According to HSE06 at r2SCAN's lattice, the Ga(Al)–N(O) pair in α-Al2O3 (q = +2, point group C1) has a N–O bond length at the defect of 1.434 angstrom.